At the transition-state theory on ωB97M-V//r2SCAN+rVV10 level, the etch step (*O)(*Si)(*SiH)SiH + HCl(g) → (*O)(*Si)SiHCl + *SiH2 (HCl breaking the Si-Si dimer bond; O inserted in one of its back bonds) on dimer-reconstructed Si(100)-(2×1) surface with each dimer atom capped by one H (surface unit cell of 1.18 nm²) (remark: r2SCAN+rVV10 missed its lab check on barriers) shows a log10 of the rate per vacant site in s⁻¹ for barrier crossing from the gas phase, 1 Torr and 25 °C of -20.9, a log10 of the rate per vacant site in s⁻¹ for barrier crossing from the gas phase, 1 Torr and 250 °C of -10.5, a log10 of the rate per vacant site in s⁻¹ for barrier crossing from the gas phase, 1 Torr and 600 °C of -4.9, a base-10 logarithm of the forward rate constant in s⁻¹ at 25 °C, with the adsorbed state as the initial state of -15.8, a base-10 logarithm of the forward rate constant in s⁻¹ at 250 °C, with the adsorbed state as the initial state of -3.6 and a base-10 logarithm of the forward rate constant in s⁻¹ at 600 °C, with the adsorbed state as the initial state of 2.9.
According to transition-state theory on RPBE//r2SCAN+rVV10, the etch step (*O)2SiF2 + H2(g) → (*O)SiHF2 + *OH (H2 breaking the Si-O back bond; once the site has reacted with 1 HF) on amorphous SiO2 with a surface OH density of 4.1 nm⁻² (fourfold-coordinated Si, initially 1.57/1.58 Å from its F neighbors and 1.60/1.61 Å from its O neighbors, 1.61 Å bond dissociates, 1.45 nm² simulation cell) (remark: r2SCAN+rVV10 missed its lab check on barriers; one patch of a glass that a learned potential made; one site of one small amorphous model; the surface is metastable, as it has a lower form) has a base-10 logarithm of the reaction rate in s⁻¹ per unoccupied site, starting from the gaseous reactant at 1 Torr and 25 °C of -39.0, a base-10 logarithm of the reaction rate in s⁻¹ per unoccupied site, starting from the gaseous reactant at 1 Torr and 250 °C of -20.6 and a base-10 logarithm of the reaction rate in s⁻¹ per unoccupied site, starting from the gaseous reactant at 1 Torr and 600 °C of -10.8.